Calculations on the (11-20) facet of Y2SSeH2 (space group P-3m1, No. 164) (d_slab = 5.6 Å) with DFT (r2SCAN) yield a surface energy of 1.17 J/m^2.